* NaPr2IrO6 in P2_1/c, no. 14: HSE06 hybrid DFT (remark: 4f levels left out) calculated direct band gap 1.59 eV
* PtSO4 in I222, no. 23: r2SCAN+rVV10 calculated direct band gap 2.32 eV, calculated energy gap including spin-orbit interaction 1.92 eV
* CuPtSbSe3 in P2_12_12_1, no. 19: HSE06 hybrid DFT calculated direct band gap 1.06 eV, calculated energy gap including spin-orbit interaction 0.94 eV, calculated Eg^dir (with SOC) 0.97 eV
* Bi3ReO8 in I2_13, no. 199: HSE06 hybrid DFT calculated direct band gap 3.90 eV, calculated energy gap including spin-orbit interaction 3.80 eV, calculated Eg^dir (with SOC) 3.88 eV
* Co2TeO6 in P42/mnm: HSE06 hybrid DFT calculated direct band gap 2.95 eV, calculated energy gap including spin-orbit interaction 2.93 eV
* TlTcF6 in R-3m, no. 166: HSE06 hybrid DFT calculated direct band gap 1.91 eV
* Cu2CdSn3S8 in R-3m, no. 166: r2SCAN meta-GGA calculated direct band gap 1.00 eV, calculated energy gap including spin-orbit interaction 0.86 eV
* NiPt2Se6 in C2/m, no. 12: HSE06 hybrid DFT calculated direct band gap 0.46 eV, calculated energy gap including spin-orbit interaction 0.13 eV, calculated Eg^dir (with SOC) 0.42 eV
* Rb2Y2PtO6 in C2/m, no. 12: HSE06 hybrid DFT calculated direct band gap 4.08 eV, calculated energy gap including spin-orbit interaction 3.92 eV, calculated Eg^dir (with SOC) 3.92 eV
* Li2MnHf2Se6 in C2/m, no. 12: HSE06 hybrid DFT calculated direct band gap 1.80 eV, calculated energy gap including spin-orbit interaction 1.76 eV
* BaSr2(PO4)2 in R-3m, no. 166: HSE06 hybrid DFT calculated direct band gap 7.53 eV, calculated energy gap including spin-orbit interaction 7.36 eV
* Cs2NaLuAs2 in Ibam, no. 72: HSE06 hybrid DFT calculated direct band gap 2.33 eV, calculated energy gap including spin-orbit interaction 1.95 eV
* CaMnSiO4 in Pnma: HSE06 hybrid DFT calculated direct band gap 4.25 eV
* Tl3WO3F3 in R3, no. 146: r2SCAN meta-GGA calculated direct band gap 4.01 eV, calculated energy gap including spin-orbit interaction 3.34 eV
* C32H16I2N8Sn in P-1, no. 2: HSE06 hybrid DFT calculated direct band gap 1.42 eV, calculated energy gap including spin-orbit interaction 1.40 eV, calculated Eg^dir (with SOC) 1.42 eV
* CaIr4In2Ge4 in I-42m, no. 121: HSE06 hybrid DFT calculated direct band gap 0.90 eV, calculated energy gap including spin-orbit interaction 0.20 eV, calculated Eg^dir (with SOC) 0.72 eV